Simulation summary

* rutile (TiO2), Ru substituting for Ti (RuTi), spin state with total moment 1 μB for defect charge -1 and 0 μB for defect charge -2: DFT (r2SCAN) (remark: depends on the cell's size; the host also self-traps holes; such values missed their lab check) emission FWHM at 0 K for hole capture in charge state -2 0.39 eV
* the aqueous equilibrium [SiO(OH)3]⁻ + C9H7NO ⇌ [Si(C9H6NO)(OH)4]⁻, ligand, in any protonation state: 8-hydroxyquinolinate: DLPNO-CCSD(T)/CBS//B3LYP-D4 plus ωB97M-V/SMD solvation with no outer waters (remark: not checked against measurements, and ωB97M-V/SMD's mean absolute error on binding constants is 9.3 log units) log K at 25 °C -4.2
* reaction Al(dmap)(CH3)* → Al(CH3)* + dmap* on Al/Cu-terminated η2-CuAl(001) (axes b < c < a), dmap: 1-dimethylamino-2-propoxide: RPBE//rev-vdW-DF2 (remark: this method puts whole depositions too far uphill) ΔE_rxn (species adsorbed separately) 0.30 eV
* MoOCl4 + CH3CH2OH → MoO(CH3CH2O)Cl3 + HCl protolysis transition state in the gas phase, reaction path with 2S+1 = 1: ωB97X-D3(BJ) H···Cl separation in the nascent bond 1.51 Å, Mayer bond order of the developing hydrogen–chlorine bond 0.57